{"formula": "WMoZr", "sg": "Imma", "xc": "LAK", "D(E) averaged from about 0.2 eV below to about 0.2 eV above EF [states/eV per atom]": 0.437}
{"formula": "FePd2Co2", "sg": "I4mm", "xc": "HISS", "D(E) averaged from about 0.2 eV below to about 0.2 eV above EF [states/eV per atom]": 0.378, "spin polarisation in the vicinity of the Fermi level [%]": -52.85, "maximum atom-resolved spin moment [Bohr magnetons]": 3.382}
{"formula": "Ga3Zr", "sg": "I4/mmm", "xc": "OFR2", "D(E) averaged from about 0.2 eV below to about 0.2 eV above EF [states/eV per atom]": 0.271, "average electron speed at the Fermi level [10⁵ m/s]": 7.553}
{"formula": "CuPt7", "sg": "Fm-3m", "xc": "LAK", "D(E) averaged from about 0.2 eV below to about 0.2 eV above EF [states/eV per atom]": 1.178}
{"formula": "SnCo7", "sg": "Fm-3m", "case": "uniaxially strained by +2.4% along [110]", "xc": "LAK", "D(E) averaged from about 0.2 eV below to about 0.2 eV above EF [states/eV per atom]": 0.625, "spin polarisation in the vicinity of the Fermi level [%]": -56.55, "maximum atom-resolved spin moment [Bohr magnetons]": 2.072}
{"formula": "Sc2PdSb3", "sg": "P-4m2", "case": "+1.5% biaxial strain in the (001) plane, other dimensions held", "xc": "PBEsol", "D(E) averaged from about 0.2 eV below to about 0.2 eV above EF [states/eV per atom]": 0.683, "strain energy [meV per atom]": 6.247, "half-trace of the in-plane stress tensor (compression negative) [GPa]": 2.901}
{"formula": "InZn3Ca", "sg": "I4mm", "case": "+1% (100) biaxial strain", "xc": "r2SCAN", "D(E) averaged from about 0.2 eV below to about 0.2 eV above EF [states/eV per atom]": 0.401, "strain energy [meV per atom]": 0.949, "half-trace of the in-plane stress tensor (compression negative) [GPa]": 0.775}
{"formula": "Cu5Ag2Ni", "sg": "Pmmm", "xc": "r2SCAN-L", "D(E) averaged from about 0.2 eV below to about 0.2 eV above EF [states/eV per atom]": 0.358}